Crystal & Space group & Case & Functional & ρ [g/cm3] & Cohesive energy per atom [eV/atom] \\
\hline
LaAlTiO$_{5}$ & C2/c & treated as non-magnetic & r2SCAN meta-GGA & 4.89 & 6.80 \\